Computed values

Formula; Space group; System; Functional; Work function [eV]
ZrIn2; -; (001) film, about 14 Å thick, with Sn for the outermost In; LDA; 4.11
rhombohedral CoCu; R-3m, #166; (0001)-oriented surface, 16.4 Å film; HSE; 4.59
monoclinic MoNbSe6W; Cm, #8; free-standing 2D crystal, 2 layers; rev-vdW-DF2; 5.63
rhombohedral CGe4; R-3m, #166; (11-20)-oriented surface, 5.6 Å film; GGA-PBEsol; 4.56